Calculated properties

formula & symmetry & case & method & result \\
\hline
Co8Sb3As & P4mm & - & SevenNet-l3i5 (machine-learned potential) & cell volume per atom 13.9 Å3/atom \\
Ni$_2$Pd & P$\bar{3}$m1 & - & GGA-PBEsol & θ$_D$^el 426.7 K \\
Al$_3$N$_2$P & P3m1 & on the lattice of Ga3N2P & GGA-PBEsol & average distance from each atom to its closest neighbor 1.993 Å; average distance from the Al site to the atoms in its nearest-neighbour shell 2.004 Å \\
sinoite (disilicon dinitride oxide) & - & +3% biaxial strain in the (010) plane & GGA-PBE & hole conductivity effective mass (directional harmonic mean) 1.919 m_0; mean in-plane normal stress in the tension-positive convention 10.13 GPa \\